First-principles data

Q: What does HSE06 hybrid DFT give for W5Ag (Cmmm)?
A: The computed bandgap is 0.00 eV.

Task: estimate the SOGGA11-X result for MgSnO3 (P21/m).
Answer: computed bandgap 5.26 eV
Experiment gives MgSnO3 (phase not stated) an optical gap of 3.38 eV (film, direct allowed, spray-deposited from 1:1 Mg:Sn solution, annealed at 500 C, Tauc plot).

Q: What does HSE12s give for Ga1 Pd6 Y1 (P4/mmm)?
A: The computed bandgap is 0.00 eV.

Task: estimate the HSE06 hybrid DFT result for Mg2RuGa (P63/mmc).
Answer: computed bandgap 0.00 eV

Task: estimate the DFT-LDA result for Rh2 Zr1 (P63/mmc) (constrained to the NbRh2 lattice).
Answer: computed bandgap 0.00 eV

Task: estimate the SCAN result for Fe3 O1 Pd1 (Pm-3m).
Answer: computed bandgap 0.00 eV

Q: What does r2SCAN meta-GGA give for Bi1 O4 Sb1 (P1)?
A: The computed bandgap is 1.71 eV.

Task: estimate the mBEEF result for B4 Hf1 Ta1 (P6/mmm) (constrained to the HfZrB4 lattice).
Answer: computed bandgap 0.00 eV

Q: What does HSEsol give for Ga4 In1 Sb5 (I-4m2)?
A: The computed bandgap is 0.48 eV.

Task: estimate the HSE06 hybrid DFT result for Cd1 Te5 Zn4 (P3m1).
Answer: computed bandgap 1.80 eV

Q: What does r2SCAN meta-GGA give for BiSbV2O8 (P2) (+3% biaxial strain in the (100) plane)?
A: The computed bandgap is 2.74 eV.

Q: What does HSE06 hybrid DFT give for Be1 Hg3 S4 (P-43m)?
A: The computed bandgap is 1.35 eV.